{"formula": "In₃Al₂AsSb₄(1 0 0)", "sg": "No. 119", "case": "8.9 Å thick film", "xc": "DFT (r2SCAN)", "calculated band-gap energy [eV]": 0.81}
{"formula": "SrSbO₂Cl(1 0 0)", "sg": "No. 63", "case": "8.5 Å thick film", "xc": "DFT (r2SCAN)", "calculated band-gap energy [eV]": 2.12}
{"formula": "Cd₄ZnSe₂S₂Te", "sg": "No. 5", "xc": "SCAN0", "calculated band-gap energy [eV]": 2.13}
{"formula": "Na₂LiCoH₆", "case": "(110) film, t ≈ 7 Å, outermost H atoms replaced with F", "xc": "hybrid DFT (HSE06)", "calculated band-gap energy [eV]": 3.60}
{"formula": "TlSe-type InGaSe₂(1 0 0)", "sg": "No. 140", "case": "12.1 Å thick film", "xc": "v2-sregTM", "calculated band-gap energy [eV]": 0.00}
{"formula": "BaZn₂InSn(1 0 0)", "sg": "No. 129", "case": "7.0 Å thick film", "xc": "hybrid DFT (HSE06)", "calculated band-gap energy [eV]": 0.00}
{"formula": "Sc₆Sn₂O(1 1 1)", "sg": "No. 225", "case": "20.5 Å thick film", "xc": "hybrid DFT (HSE06)", "calculated band-gap energy [eV]": 0.00}
{"formula": "CoNiCu₄", "sg": "No. 8", "xc": "DFT (LDA)", "calculated band-gap energy [eV]": 0.00}
{"formula": "Pb4Cd2S3Se3", "sg": "C2/m", "case": "(010) surface, 6.2 Å film", "xc": "HISS+SOC", "remark": "doubtful: the k-points may have missed a band edge, or a crossing of bands", "calculated band-gap energy [eV]": 0.21}
{"formula": "LuSF(112̄0)", "sg": "No. 166", "case": "5.8 Å thick film", "xc": "DFT (r2SCAN)", "calculated band-gap energy [eV]": 2.67}
{"formula": "KBiO₂(1 0 0)", "sg": "No. 15", "case": "6.4 Å thick film", "xc": "mTASK", "calculated band-gap energy [eV]": 3.77}
{"formula": "Sr₂PdAg(0 1 0)", "sg": "No. 11", "case": "9.2 Å thick film", "xc": "hybrid DFT (HSE06)", "calculated band-gap energy [eV]": 0.00}
{"formula": "MoIrAl", "case": "(001) film, ~11 Å slab cut parallel to {10-10} of the hexagonal parent structure, with Cu occupying the outermost Al sites", "xc": "HISS", "calculated band-gap energy [eV]": 0.00}
{"formula": "Co₂Ni₇(112̄0)", "sg": "No. 162", "case": "6.4 Å thick film", "xc": "HSE12", "calculated band-gap energy [eV]": 0.00}
{"formula": "Ta₁₂RhAuSb₂", "sg": "No. 25", "xc": "hybrid DFT (HSE06)", "calculated band-gap energy [eV]": 0.00}
{"formula": "Ba₂ScO₄", "sg": "No. 139", "xc": "hybrid DFT (HSE06)", "calculated band-gap energy [eV]": 0.00}